Calculated properties

crystal  symmetry  system  theory  density of electronic states g(E) within roughly 0.4 eV on either side of the Fermi level [states/eV per atom]
Pd7ZnAs2Te2  I4/mmm  neutral Pd monovacancy (VPd) (6-fold site), 24-site supercell  vdW-DF-C09  0.491